Ta4W3 in R-3m, rhombohedral, zirconium dopant on a tantalum site (Zr_Ta) (next to 4 Ta and 4 W), substituted fraction x = 1/16 | AM05 (remark: doubtful: it includes the strain energy of another functional's geometry) | substitution energy 0.74 eV
NbNiAl2 in P4/mmm, tetragonal, silicon dopant on an aluminum site (Si_Al), substituted fraction x = 1/16 | HSE06 hybrid DFT | substitution energy 0.20 eV
TaMoN in P4/nmm, Pb substituting for Ta, 1 in 8 | r2SCAN meta-GGA | substitution energy 6.13 eV
monoclinic LaVO4, tin dopant on a vanadium site (Sn_V), substituted fraction x = 1/4 | DFT (PBEsol) (remark: doubtful: two programs disagree under PBEsol) | substitution energy 6.60 eV
Pd2In3 in P-3m1, trigonal, platinum dopant on a palladium site (Pt_Pd), substituted fraction x = 1/12 | r2SCAN meta-GGA | substitution energy -0.11 eV
Y2O2BrI in P4mm, tetragonal, selenium dopant on a bromine site (Se_Br), substituted fraction x = 1/4 | SCAN+rVV10 (remark: doubtful: it includes the strain energy of another functional's geometry) | substitution energy 2.55 eV
Hf4ZrN4 in I4/m, tetragonal, titanium dopant on a hafnium site (Ti_Hf), substituted fraction x = 1/16 | r2SCAN meta-GGA | substitution energy 0.04 eV
Pt2Al in Fm-3m, cubic, copper dopant on a platinum site (Cu_Pt), substituted fraction x = 1/16 | r2SCAN+SOC (remark: doubtful: it includes the strain energy of another functional's geometry) | substitution energy 1.09 eV